| compound | space group | case | method | result |
|---|---|---|---|---|
| tetragonal ordered Mg₀.₅Zn₀.₅Se | P-4m2, No. 115 | substitutional Si on the Mg site, alloy with an ordered atomic arrangement | r2SCAN+rVV10 | d_min(Si–Se), q = 0 2.42 angstrom; off-centre displacement of the Si atom at charge 0 1.56 angstrom |
| triclinic ordered GeSe₀.₇₅S₀.₂₅ | P-1, No. 2 | substitutional Si on the S site, alloy with an ordered atomic arrangement | DFT-HSE06 | d_min(Si–Se), q = +2 2.41 angstrom; off-centre displacement of the Si atom at charge +2 0.91 angstrom; d_min(Si–Ge), q = 0 2.45 angstrom; off-centre displacement of the Si atom at charge 0 0.60 angstrom; d_min(Si–Ge), q = -2 2.46 angstrom; off-centre displacement of the Si atom at charge -2 0.15 angstrom |